* amorphous InGaZnO4 with a low mass density of 5.53 g cm⁻³, random atom, defect-free: HSE06 ΔSCF on r2SCAN geometries (remark: not checked against measurements; a learned potential made the glass) mean In 3d binding energy of 16 sites minus that of all In atoms in the defect-free film 0.01 eV, E_b(In 3d, lowest of 16 sites) − E_b(In 3d, defect-free film mean) -0.45 eV, highest In 3d core-level shift among 16 sites, relative to the mean In 3d binding energy of the defect-free film 0.33 eV, In 3d ΔBE spread (1σ over 16 sites) 0.20 eV, site-averaged In 3d CLS in 5-fold oxygen coordination (6 sites, site BE minus mean In BE in the defect-free film) 0.07 eV, site-averaged In 3d CLS in 6-fold oxygen coordination (10 sites, site BE minus mean In BE in the defect-free film) -0.02 eV